DFT results

HfZrO4 (P-1), Er on Zr's site, an ordered alloy by DD-RSH-CAM (remark: this charge state isn't settled) -> closest erbium–oxygen distance, charge state +3 2.12 Å, erbium displacement from the lattice site in the +3 charge state 0.53 Å, closest erbium–oxygen distance, charge state +1 2.17 Å, erbium displacement from the lattice site in the +1 charge state 0.20 Å, closest erbium–oxygen distance, charge state -1 2.17 Å, erbium displacement from the lattice site in the -1 charge state 0.04 Å